Computed values

HfSnGeSiO8 (space group Pmmm); MACE-MPA-0 (machine-learned potential) (remark: doubtful: the cell and its end members may not have kept one structure); HfGe2SiO8–HfSn2SiO8 mixing energy (Pmmm endmembers as reference) 35.55 meV/atom